According to WC, PbRb<sub>2</sub>Br<sub>2</sub>I<sub>2</sub> in I4/mmm, #139 has a harmonic mean of the directional hole effective masses of 0.284 m_0, an elastic modulus C<sub>11</sub> of 46.56 GPa, an elastic modulus C<sub>12</sub> of 5.16 GPa, an elastic modulus C<sub>13</sub> of 7.16 GPa and an elastic modulus C<sub>33</sub> of 31.01 GPa.
According to PBEsol, NaSeO2F in P21/m (remark: doubtful) has a harmonic mean of the directional hole effective masses of 4.748 m_0.
At the PBEsol level, ZnO (zinc oxide) in P3m1, #156 (+3.6% biaxial strain in the (0001) plane, other dimensions held) shows a harmonic mean of the directional hole effective masses of 0.327 m_0, a 50th-percentile optical transition energy of 4.976 eV, an E<sub>strain</sub> of 28.70 meV atom⁻¹ and an average in-plane normal stress (+ tensile, − compressive) of 10.25 GPa. Experimentally, unstrained ZnO (wurtzite, P63mc) has a hole mass of 0.59 m_e.
According to r²SCAN, Sb<sub>2</sub>SO<sub>6</sub> in Ccce, #68 (on the lattice of Sb2SeO6) has a harmonic mean of the directional hole effective masses of 1.385 m_0 and a 50th-percentile optical transition energy of 6.185 eV.
At the r²SCAN+D4 level, Cs<sub>2</sub>UO<sub>2</sub>Cl<sub>4</sub> (dicesium uranyl tetrachloride) in C2/m, #12 (+0.75% biaxial strain in the (001) plane) (remark: doubtful) shows a harmonic mean of the directional hole effective masses of 6.157 m_0.
At the r²SCAN+D3(BJ) level, PdTe<sub>2</sub>Br<sub>6</sub> in P-1, #2 shows a harmonic mean of the directional hole effective masses of 1.570 m_0.
At the rev-vdW-DF2 level, Bi<sub>2</sub>Cu<sub>2</sub>O<sub>2</sub>SSe in P4mm, #99 shows a harmonic mean of the directional hole effective masses of 0.601 m_0.
At the rSCAN level, CsNbO<sub>3</sub> (cesium niobate) in P4mm, #99 (remark: doubtful) shows a harmonic mean of the directional hole effective masses of 1.585 m_0.